First-principles data

the KTaO3/SrTi0.25Sn0.75O3 heterojunction (substrate: KTaO3(001)) was studied in a dielectric-dependent hybrid + SOC, where its valence band offset E_v(first layer) − E_v(second layer) equals 0.161 eV, its calculated bandgap of the first layer equals 3.775 eV and its calculated bandgap of the second layer equals 5.242 eV.
Within r²SCAN with hybrid band edges, amorphous Ga0.8Y0.2O1.5 on GaN (remark: a learned potential made the glass; this method failed a lab check: barrier for electrons) is found to have a conduction band offset E_c(insulator) − E_c(semiconductor) of 0.724 eV.
Within HSE06 + SOC, the GaP0.1875As0.8125/MgSe0.1875S0.8125 heterojunction (substrate: Ge(110)) (remark: this method failed a lab check: barrier for electrons) is found to have a conduction band offset E_c(second layer) − E_c(first layer) of 0.399 eV.
Within r²SCAN+rVV10 with HSE06 band edges, Pnma NdRhO3(001) on I-42d ZnSnP2(110) (remark: 4f levels left out) is found to have a valence band offset E_v(film) − E_v(substrate) of -0.77 eV and a conduction band offset E_c(film) − E_c(substrate) of -0.22 eV.
Within a dielectric-dependent hybrid + SOC, the β-Ga1.5Al0.5O3/β-Ga0.5Al1.5O3 heterojunction (substrate: β-Ga0.5Al1.5O3(010)) is found to have a conduction band offset E_c(second layer) − E_c(first layer) of 1.085 eV, a calculated bandgap of the first layer of 5.739 eV and a calculated bandgap of the second layer of 7.064 eV.
Within r²SCAN+rVV10 with dielectric-dependent hybrid r²SCAN band edges, Ge(100) on top of ZnGeAs2(100), coincidence cell 2 (remark: this method missed its lab check) is found to have a valence band offset E_v(film) − E_v(substrate) of 0.24 eV and a conduction band offset E_c(film) − E_c(substrate) of -0.12 eV.
Within HSE06 + SOC, the InP/In0.5625Ga0.4375As0.875P0.125 heterojunction (substrate: InP(001)) is found to have a conduction band offset E_c(second layer) − E_c(first layer) of -0.271 eV, a valence band offset E_v(first layer) − E_v(second layer) of -0.406 eV, a calculated bandgap of the first layer of 1.384 eV and a calculated bandgap of the second layer of 0.707 eV.
the Sb2Te3(0001)/HfS2(0001) interface was studied in r²SCAN+rVV10, where its interface separation energy equals 0.26 J/m², its smallest cross-interface atomic separation equals 3.58 Å and its interface dipole Δ equals -0.57 eV.
Within r²SCAN with HSE06 band edges, GdSi2 on Si(110), with segregated Se (remark: this method failed its lab check; 4f levels left out) is found to have a Schottky barrier to the conduction band of 0.69 eV and a Schottky barrier to the valence band of 0.43 eV.
a film of Ru(0001) on hexagonal MoTe2(0001) was studied in r²SCAN+rVV10 with HSE06 band edges (remark: this method failed a lab check: a barrier's change between two metals on one substrate), where its Schottky barrier to the conduction band equals 0.47 eV and its Schottky barrier to the valence band equals 0.74 eV.
Within r²SCAN+rVV10 with HSE06 band edges, a film of YH2(111) on InGaO3(0001) (remark: this method failed a lab check: a barrier's change between two metals on one substrate) is found to have a Schottky barrier to the conduction band of -0.45 eV and a Schottky barrier to the valence band of 3.74 eV.
a vertical WSi2N4/TiNBr heterostructure of monolayers was studied in r²SCAN+rVV10 with HSE06 band edges (remark: unreliable, as it has next to no gap; this method failed a lab check: barrier for holes), where its valence band offset E_v(bottom layer) − E_v(top layer) equals -0.818 eV.
ZrSiO4(110) on top of TlI(010) was studied in r²SCAN+rVV10 with HSE06 band edges, where its valence band offset E_v(film) − E_v(substrate) equals -3.47 eV.
Within r²SCAN+rVV10, the MnGa(001)/AlAs(110) interface is found to have a smallest cross-interface atomic separation of 2.42 Å.
Within r²SCAN+rVV10, P21/m PbTi3O7(100) on F-43m GaSb(110) is found to have an interface separation energy of 0.40 J/m², a smallest cross-interface atomic separation of 1.88 Å and an interface dipole Δ of -1.07 eV.
GeS(100) on top of NiBr2(0001) was studied in r²SCAN+rVV10 with HSE06 band edges, where its valence band offset E_v(film) − E_v(substrate) equals 2.02 eV and its conduction band offset E_c(film) − E_c(substrate) equals 0.43 eV.